Simulation summary

r2SCAN+U run on MoMg₂O₄(101) slab in P4₁22, No. 91 finished: γ_surf = 1.6 J/m²
r2SCAN run on WSrN₃(111) slab in C2/m, No. 12 finished: γ_surf = 0.8 J/m²
r2SCAN+rVV10 run on kyawthuite (BiSbO₄), (100) slab (remark: may be polar) finished: γ_surf = 1.9 J/m²
r2SCAN run on RuZnO₄(311) slab in Cmmm, No. 65 finished: γ_surf = 0.7 J/m²
r2SCAN run on BiPd₂(112) slab in I4/mmm, No. 139 finished: γ_surf = 0.9 J/m²
r2SCAN run on Nb₃Sc₂Si₃(100) slab in Cmcm, No. 63 finished: γ_surf = 2.3 J/m²
r2SCAN run on Zn₄MoHf(100) slab in F4̄3m, No. 216 finished: γ_surf = 2.0 J/m²
PBEsol run on fluorite-type CoSi2 in Fm-3m, (110) surface, no spin finished: γ_surf = 2.0 J/m²
r2SCAN run on Al₃Hf₃N(211) slab in Fd3̄m, No. 227 finished: γ_surf = 1.9 J/m²
PBEsol run on W₂Zr(210) slab in Fd3̄m, No. 227 finished: γ_surf = 3.3 J/m²
r2SCAN+rVV10 run on Rb3NbTe2Se2 in Fmm2, (100) surface finished: γ_surf = 0.3 J/m²
r2SCAN+rVV10 run on C₆ON₄(100) slab in P2₁/c, No. 14 finished: γ_surf = 0.1 J/m²
r2SCAN+rVV10 run on Pd₂₀Sb₇(0001) slab in R3̄, No. 148 finished: γ_surf = 1.5 J/m²
r2SCAN+U+rVV10 run on CuGeO₃(101) slab in P1̄, No. 2 finished: γ_surf = 1.1 J/m²
r2SCAN run on Hf2Ga3Al in Cmmm, (010) surface finished: γ_surf = 1.4 J/m²
r2SCAN+rVV10 run on In₉Ba₁₉N₉(111̄) slab in C2/m, No. 12 finished: γ_surf = 0.5 J/m²
r2SCAN run on InZn₂Zr₂(061) slab in Cmmm, No. 65 finished: γ_surf = 1.7 J/m²
r2SCAN+rVV10 run on Cu₃Pt₂Lu(112̄1) slab in P6/mmm, No. 191 finished: γ_surf = 1.9 J/m²
r2SCAN run on zircon VErO₄(310) slab finished: γ_surf = 0.8 J/m²
r2SCAN run on Ga₂CaO₄(110) slab in Pna2₁, No. 33 finished: γ_surf = 0.9 J/m²
r2SCAN run on BiHg₈(112̄) slab in P1̄, No. 2 finished: γ_surf = 0.2 J/m²
r2SCAN+rVV10 run on CuZn2GaTe4 in I-42m, (001) surface finished: γ_surf = 0.6 J/m²
r2SCAN run on In₁₅PdIr₃₂B₃₂(021) slab in C2/m, No. 12 finished: γ_surf = 1.7 J/m²
r2SCAN run on PdBa₂(100) slab in Pnma, No. 62 finished: γ_surf = 0.3 J/m²